Calculations on Hf on Si's site near the interface of monoclinic HfO2(001) on amorphous SiO2 (2.6 Å from interface 2 in a-SiO2, coordinated by 4 O) with HISS (remark: one site in one model; shallow levels aren't counted; includes a wider rearrangement of the stack; its depth differs with its charge) yield a preferred charge state with E_F at the top of the valence band of monoclinic HfO2 of 2 e and a charge state of lowest formation energy, Fermi level at the CBM of monoclinic HfO2 of 0.00 e.